Calculated properties

The recoil ejection of Hf from the surface of HfO2(-111) (monoclinic), bare then modified, O ⟶ 2 F at 3.1 nm⁻² (kick along the outward normal to the Hf atom, which has 4 Hf-O and 3 Hf-F bonds to the surface and lies 1.78 Å below the highest atom, 1.31 nm² cell at 0 K) was studied in r2SCAN (remark: not checked against measurements), where its neutral Hf removal energy at frozen geometry equals 26.10 eV.

Within RPBE on r2SCAN geometries, the recoil ejection of SiBr3(SiH) from the surface of clean Si(100)-p(2×2) (buckled dimers) + 6.8 HBr/nm² (kick along the outward normal to the group SiBr3(SiH) as a whole, which has 2 Si-Si bonds to the surface and whose Si lies 3.10 Å below the highest atom, 1.18 nm² cell at 0 K) (remark: the same calculation in r2SCAN missed its lab check on differences between elements' cohesive energies) is found to have a frozen-geometry removal energy E_rem of neutral SiBr3(SiH) of 3.07 eV.

Within RPBE on r2SCAN geometries, the recoil ejection of Mg from the surface of MgO(100) with 2 Cl substituted for each O at 0.7 per nm², from the bare surface (kick along the outward normal to the Mg atom, which has 4 Mg-O and 1 Mg-Cl bonds to the surface and lies 2.45 Å below the highest atom, 1.41 nm² cell at 0 K) (remark: not checked against measurements) is found to have a neutral Mg removal energy at frozen geometry of 8.80 eV.

Within r2SCAN, the recoil ejection of GeH from the surface of H-terminated Si0.5Ge0.5(100)-(2×1) (one H per dimer atom) (kick along the outward normal to the group GeH as a whole, which has 3 Ge-Si bonds to the surface and whose Ge lies 1.49 Å below the highest atom, 1.22 nm² cell at 0 K) (remark: not checked against measurements) is found to have a frozen-geometry removal energy E_rem of neutral GeH of 6.43 eV.